Simulation summary

With DFT-r2SCAN, we obtain for the (Be_Ga–Sn_Ga) defect complex in As1 Ga1 (charge 0, atom: As with 1 Be at 2.30 Å, 2 Ga at 2.46 Å and 1 Sn at 2.60 Å, 2.3 Å from the defect) a net Bader charge on As in the ground state of -0.86 e and a shift in the QTAIM atomic charge of As from its value in the defect-free crystal of -0.19 e.